Computed values

Calculations on the (0001) surface of Au2Ba [P6/mmm] (terminated by half a plane of Au, with Ba beneath) with r2SCAN meta-GGA yield an outer atoms move out from slab middle (Au) of -0.34 Å.
With r2SCAN+rVV10 with HSE06 band edges, we obtain for Sn on Bi's site in Bi2Se3 [C2/m] (site 4i at 0.02 0 0.29) (remark: further charges may be stable) a transition level above valence band (+1/-1) of 0.54 eV and a transition level below conduction band (+1/-1) of 0.30 eV.
Calculations on the (101) surface of Ga2SiTe [I-42d] (terminated by half a plane of Ga, with Te beneath) with r2SCAN+rVV10 yield an empty surface states below conduction bottom of 0.24 eV and a tensile surface stress averaged over directions of 1.3 N/m.
With r2SCAN meta-GGA, we obtain for Cu in dilute solid solution in β-Mn-type Al2Mo3C (remark: it replaces Al) a heat of solution at saturation of -0.22 eV and a change of volume of -2.0 Å³ per solute atom.
With DD-RSH-CAM, we obtain for a vanadium-for-La substitution in rhombohedral LaOF [R-3m] (remark: further charges may be stable) a transition level above valence band (-1/-2) of 6.25 eV, a transition level below conduction band (-1/-2) of 1.29 eV, a transition level above valence band (-2/-3) of 6.86 eV and a transition level below conduction band (-2/-3) of 0.68 eV.
Calculations on the H interstitial in Ca2B6O11 [P2_1/c] with HSE06 hybrid DFT yield a transition level above valence band (+1/-1) of 3.88 eV and a transition level below conduction band (+1/-1) of 3.64 eV.
Calculations on a Eu-for-Al substitution in AlN [P4_2/mnm] (at the allowed chemical potentials that minimize its formation energy) with r2SCAN with HSE06 band edges yield a formation energy with Fermi level in mid gap of 2.49 eV.
With r2SCAN with HSE06 band edges, we obtain for a Cr-for-Ga substitution in GaLa2N3 [C2/c] (remark: further charges may be stable) a transition level above valence band (0/-2) of 2.36 eV, a transition level below conduction band (0/-2) of 0.27 eV, a transition level above valence band (-2/-3) of 2.56 eV and a transition level below conduction band (-2/-3) of 0.07 eV.
With r2SCAN with HSE06 band edges, we obtain for a La vacancy in In2La2BaO7 [P4_2/mnm] (at the allowed chemical potentials that minimize its formation energy) a formation energy with Fermi level in mid gap of 1.17 eV.
Calculations on the (001) surface of RhTi [P4/mmm] (terminated by half a plane of Rh, with Ti beneath) with r2SCAN meta-GGA yield a tensile surface stress averaged over directions of 1.3 N/m.
Calculations on F on Te's site in Mg2ZnTe3 [Cc] (site 4a at 0.38 0.08 0.14) with r2SCAN+rVV10 with HSE06 band edges yield a transition level above valence band (+1/-1) of 1.82 eV and a transition level below conduction band (+1/-1) of 1.11 eV.
Calculations on vanadium hopping between interstitial positions in monoclinic ZrO2 (+2 charge state, unpaired electrons: 3) with r2SCAN meta-GGA (remark: this method missed its lab check) yield a migration barrier (along [1 0 1]) of 2.31 eV.
Calculations on the (121) surface of AlNa3P2 [Ibam] (Na-terminated, with Na and NaAl beneath) with r2SCAN meta-GGA yield a tensile surface stress averaged over directions of 0.5 N/m.
With HSE06 hybrid DFT, we obtain for Al on Hf's site next to Ta on Hf's site in monoclinic HfO2 [P21/c] (remark: shallow levels aren't counted) a lowest stable charge of -2 e.
With r2SCAN with HSE06 band edges, we obtain for a Cl-for-S substitution in Ag4K2S3 [C2/m] (4i site at (0.35, 0, 0.46), under the growth conditions most favorable for the defect) a formation energy with Fermi level at valence band top (charge +1) of 0.65 eV, a formation energy with Fermi level at valence band top (charge 0) of 1.50 eV and a formation energy with Fermi level at valence band top (charge -1) of 2.53 eV.
With r2SCAN with HSE06 band edges, we obtain for an Al-for-Si substitution in ScBaRbSi3O9 [P2_1/c] (Wyckoff position 4e at (0.25, 0.75, 0.82)) (remark: further charges may be stable) a unpaired electrons (charge 0) of 1 and a unpaired electrons (charge -1) of 0.00.
Calculations on the (100) surface of InTeSe3 [P2_1/m] (Se-terminated, with Te, Se and In beneath) with r2SCAN+rVV10 yield a tensile surface stress averaged over directions of -0.1 N/m.
Calculations on an O self-interstitial in Au2O3 [Fdd2] (at the chemical potentials of the host's decomposition phases) with r2SCAN with HSE06 band edges yield a formation energy with Fermi level at valence band top (charge +1) of 1.36 eV and a formation energy with Fermi level at valence band top (charge 0) of 1.73 eV.
Calculations on a random solid solution of Co2FeAl0.25Si0.75 [Fm-3m] with r2SCAN meta-GGA yield a mean nearest neighbour distances (Co–Al) of 2.46 Å and a mean nearest neighbour distances (Co–Si) of 2.42 Å.
Calculations on a Ca vacancy in CuCaAs [P6_3/mmc] with r2SCAN with HSE06 band edges yield a transition level above valence band (0/-1) of 0.01 eV, a transition level below conduction band (0/-1) of 0.51 eV, a transition level above valence band (-1/-2) of 0.03 eV and a transition level below conduction band (-1/-2) of 0.49 eV.
With r2SCAN with HSE06 band edges, we obtain for a Cu-for-Li substitution in beta-Li3PO4 (2a (0, 0.16, 0)) (remark: further charges may be stable) an emission width at 300 K (electron capture at charge +1) of 0.74 eV.
Calculations on the (111) surface of Cu3SiO4 [I-42m] (O-terminated, with 2 Cu beneath) with r2SCAN meta-GGA yield a work function of 5.20 eV.
With r2SCAN+U, we obtain for the (10-1) surface of VNa3F6 [P2_1/c] (F-terminated, with F beneath) an outer atoms move out from slab middle (F) of -0.17 Å.
Calculations on the (01-12) surface of CaMn(BO3)2 [R-3] (ending in half a plane of O over B, O, half a plane of O and CaMn, from the bulk band edges) with r2SCAN+U yield an ionization potential of 7.80 eV.